Computed values

Compound; Space group; System; Theory; Result
TaNb2Mo8; C2/m; -; vdW-DF3-opt2; density of states within about 0.4 eV of the Fermi level 0.541 states/eV per atom
In2Y4O; P21/m; -; DFT (PBEsol); density of states within about 0.4 eV of the Fermi level 0.707 states/eV per atom
Ga2Ru8TaZr5; P2/m; (100) biaxial strain, ε = +1.6%; HISS; density of states within about 0.4 eV of the Fermi level 0.240 states/eV per atom
Zn2MnBa2As2O2; I4/mmm; ↑↓↑↓ spin stacking of (110) planes; N12; "density of states within about 0.4 eV of the Fermi level 0.281 states/eV per atom; largest spin moment on one atom 3.996 μB"